Calculated properties

rev-vdW-DF2 predicts that the band of the bend of OH bonded to Si (one mode per cell) at the reacting site after the step O-H* + Hf(OEt)4 → O-Hf(OEt)3* + EtOH on SiO2(101) (α-cristobalite, 4.9 single silanols/nm²) (in-plane cell area of 1.6 nm²) (remark: such values missed their lab check in r2SCAN+rVV10; the product may have lower forms) has a harmonic frequency of 1122 cm-1.